Computed values

crystal; case; method; remark; a_iso(¹⁷O) [MHz]; anisotropic part b of the ¹⁷O hyperfine interaction (A∥ = a_iso + 2b) [MHz]; C_Q(¹⁷O) [MHz]; atomic spin population (Voronoi partitioning) [electrons]
m-HfO₂; silver interstitial (Agᵢ), charge 0, spin 1/2, about C1 symmetry, nucleus: O with 4 Hf at 2.11 to 2.32 Å, 2.9 Å from the atom with the most spin; PBEsol on HSE06 geometries; this charge is never the stable one; -8.24; -6.43; 0.43; 0.059